## Cd2Sn2AsP3 (space group C2), As vacancy
HSE06 results
(0/+1) CTL above the VBM: 0.36 eV
(0/+1) CTL below the CBM: 0.61 eV
(−1/0) CTL above the VBM: 0.63 eV
(−1/0) CTL below the CBM: 0.34 eV

## baddeleyite (ZrO₂), strontium–gallium defect pair (Sr(Zr)–Ga(Zr))
HSE06 results
remark: the host may rearrange around Ga_Zr–Sr_Zr(0); the host may rearrange around Ga_Zr–Sr_Zr(-1)
(−1/0) CTL above the VBM: 0.61 eV
(−1/0) CTL below the CBM: 4.60 eV

## AuCl (space group I4₁/amd), selenium-for-chlorine substitution
DD-RSH-CAM results
(−1/0) CTL above the VBM: 1.69 eV
(−1/0) CTL below the CBM: 1.34 eV

## Ba₃P₆O₆N₈ (space group P-3), oxygen interstitial
HSE06 results
(−2/+1) CTL above the VBM: 1.49 eV
(−2/+1) CTL below the CBM: 4.54 eV

## wurtzite-stannite Cu₂ZnSiS₄, aluminum-for-silicon substitution
r²SCAN with HSE06 band edges results
(−1/0) CTL above the VBM: 0.16 eV
(−1/0) CTL below the CBM: 2.51 eV

## Sb2TeSe2 (space group R3m), N on Se's site, site 3a at 0 0 0.83
HSE06 results
(−1/0) CTL above the VBM: 0.00 eV
(−1/0) CTL below the CBM: 0.64 eV

## ordered In₀.₁₂₅Ga₀.₈₇₅N (space group Cm), magnesium-for-indium substitution
DD-RSH-CAM results
(−1/0) CTL above the VBM: 0.12 eV
(−1/0) CTL below the CBM: 2.94 eV

## β-Si3N4 (space group P63/m), Hf on Si's site next to Si on N's site
HSE06 results
remark: some electrons of Hf_Si–Si_N(-3) may be the host's own
(−3/−2) CTL above the VBM: 5.07 eV
(−3/−2) CTL below the CBM: 0.71 eV

## CuScS₂ (space group P3m1), fluorine-for-sulfur substitution, Wyck. 1a, frac. coords. 0 0 0.62
r²SCAN with HSE06 band edges results
(0/+1) CTL above the VBM: 1.86 eV
(0/+1) CTL below the CBM: 0.03 eV

## Bi₂P₄O₁₃ (space group C2/c), hydrogen in an interstitial position
HSE06 results
(−1/+1) CTL above the VBM: 4.06 eV
(−1/+1) CTL below the CBM: 2.27 eV

## monoclinic HfO₂ (space group P2₁/c), silicon–lutetium defect pair (Si(Hf)–Lu(Hf))
PBE0 results
remark: some electrons of Lu_Hf–Si_Hf(-2) may be the host's own; some electrons of Lu_Hf–Si_Hf(-3) may be the host's own
(−3/−2) CTL above the VBM: 5.63 eV

## tetradymite-type Sb₂Te₂Se, nitrogen-for-tellurium substitution
r²SCAN+rVV10 with HSE06 band edges results
(−1/0) CTL above the VBM: 0.00 eV
(−1/0) CTL below the CBM: 0.34 eV